crystal & symmetry & case & functional & result \\
\hline
Ni2NbBO6 & Pnma & - & r²SCAN+U & modulus of elasticity in shear 91 GPa; tensile modulus 235 GPa \\
orthorhombic NiGe$_2$ (010) surface & Pnnm & no spin & DFT-r2SCAN & specific surface energy 0.95 J/m² \\
monoclinic NbS$_2$Br$_2$ & C2/m & - & DFT-r2SCAN & ΔE$_f$ -1.01 eV atom⁻¹ \\
cubic BeZnS$_2$ & F$\bar{4}$3m & - & DFT-r2SCAN & ΔE$_f$ -1.05 eV atom⁻¹ \\